DFT results

[PBE+U] SrMnV2O8 (space group No. 11): formation energy from the elements = -2.29 eV per atom
[PBEsol] In5P4As (space group No. 160) (remark: without LO-TO splitting): ω_max(Γ) = 326 cm^-1
[PBEsol] BaSrTi2O6 (space group No. 123) (remark: doubtful): m_h* (harmonic average over directions) = 1.110 m_0
[PBE+D3] Si5C4Ge (space group No. 8), +1% uniaxial strain along [100], other dimensions held: N(E) within ~0.2 eV of E_F = 0.108 states/eV per atom
[MACE-MPA-0 (machine-learned potential)] HfZrO4 (space group No. 12), +1% biaxial strain in the (010) plane: energy relative to the unstrained structure = 2.475 meV per atom, mean biaxial stress (tension positive) = 3.510 GPa
[PET-OMAD-S+D3(BJ) (machine-learned potential)] SnSiO4 (space group No. 88): volume = 9.6 Å³ per atom
[PBEsol] NaLi2F3 (space group No. 139): calculated smallest direct gap = 7.163 eV
[TPSS] Mg2AsTe2 (space group P63/mmc), at 6 GPa: volume = 22.9 Å³ per atom
[PBEsol+D3(BJ)] TlGaSe2, isolated sheet: calculated bandgap = 0.78 eV
[GW (G0W0@PBE)] TiGeO4 (space group Cmmm), +1% biaxial strain in the (010) plane, other dimensions held: calculated bandgap = 2.78 eV
[PBEsol] Ga2AlN3 (space group No. 146): m_e* = 0.22 m_0
[PBEsol] SnGe6Pb (space group Pm) (remark: doubtful): N(E) within ~0.2 eV of E_F = 0.107 states/eV per atom
[PBEsol] Ba3RhMn2O9 (space group No. 160): largest atomic spin magnetic moment = 2.239 μB
[r2SCAN+rVV10] Ga4N3P (space group No. 156) (remark: doubtful: the cell may not be fully relaxed): volume = 18.8 Å³ per atom
[SCAN] PtSi (space group No. 194): N(E) within ~0.2 eV of E_F = 0.318 states/eV per atom, average band velocity magnitude at E_F = 9.752 10⁵ m/s
[PBE+D3(BJ)] ZrSnS3Se (space group P3m1) (remark: doubtful): N(E) within ~0.2 eV of E_F = 0.152 states/eV per atom
[MACE-MPA-0 (machine-learned potential)] NbTa3O8 (space group P4/mmm): lowest zone-center optical phonon frequency (negative if imaginary) = -170.1 cm^-1
[PBEsol] Ag2CuSn (space group Pm), +2.4% biaxial strain in the (001) plane: calculated bandgap = 0.00 eV
[HSEsol] ScB2N3 (space group No. 12): calculated bandgap = 0.00 eV
[PBE] NaCuCr2F8 (space group No. 71): magnetic moment per atom = 0.50 μ_B/atom
[r2SCAN+D3(BJ)] TeBr2 (space group No. 136): m_e* = 0.47 m_0
[optB88-vdW] zincblende SiSn: formation energy from the elements = 0.15 eV per atom
[PBEsol] Ge11Si (space group No. 8), -0.5% biaxial strain in the (010) plane: d_max from Si to its first coordination shell = 2.424 Å, strain along the (010) plane normal = 0.246 %
[LDA] MnFePtNi (space group No. 65): formation energy from the elements = -0.04 eV per atom